First-principles data

Compound; Symmetry; System; Method; Ionization potential [eV]
Ba₃AlO₅; I4/mcm; (1 0 1) surface; r2SCAN; 4.78